Computed values

[DFT-r2SCAN] triclinic Sr5Bi3O12 [P-1]: C11 = 177 GPa, C12 = 91.5 GPa, C13 = 68.0 GPa, C22 = 192 GPa, C23 = 66.2 GPa, C33 = 190 GPa
[DFT-r2SCAN] Y2IrZn [Fm-3m]: C11 = 150 GPa, C12 = 77.0 GPa, C44 = 42.4 GPa
[DFT-r2SCAN] orthorhombic VCr2Ir5 [Immm]: C44 = 241 GPa, C55 = 240 GPa, C66 = 132 GPa
[DFT-r2SCAN] monoclinic Ti2VC2 [C2/m]: C46 = -6.7 GPa
[DFT-r2SCAN] cubic Ru2VGa [Fm-3m]: C11 = 435 GPa, C12 = 174 GPa, C44 = 132 GPa
[DFT-r2SCAN] tetragonal Y4N3 [I4/mmm]: C11 = 259 GPa, C12 = 68.2 GPa, C13 = 67.7 GPa, C33 = 254 GPa, C44 = 96.6 GPa, C66 = 97.6 GPa
[DFT-r2SCAN] monoclinic La2Ru2Ge [C2/c]: C11 = 151 GPa, C12 = 86.8 GPa, C13 = 88.4 GPa, C22 = 95.0 GPa, C23 = 77.9 GPa, C33 = 138 GPa
[r2SCAN+rVV10] monoclinic C14H14N4O4Zn [Cc]: C11 = 22.7 GPa, C12 = 11.1 GPa, C13 = 18.6 GPa, C22 = 13.8 GPa, C23 = 13.8 GPa, C33 = 34.9 GPa
[DFT-r2SCAN] Sr4Ir [Fdd2]: C11 = 34.7 GPa, C12 = 11.4 GPa, C13 = 8.7 GPa, C22 = 32.4 GPa, C23 = 12.6 GPa, C33 = 25.9 GPa
[DFT-r2SCAN] monoclinic Ca4Ni3(CN)2C [C2/m]: C11 = 157 GPa, C12 = 36.9 GPa, C13 = 86.3 GPa, C22 = 176 GPa, C23 = 35.3 GPa, C33 = 118 GPa
[DFT-r2SCAN] monoclinic LiHoW2O8 [P2/c]: C11 = 204 GPa, C12 = 63.2 GPa, C13 = 82.6 GPa, C22 = 120 GPa, C23 = 66.2 GPa, C33 = 200 GPa
[r2SCAN+rVV10] orthorhombic YAg5Te4 [Immm] (remark: elastically unstable): C44 = 7.5 GPa, C55 = 5.0 GPa, C66 = -2.7 GPa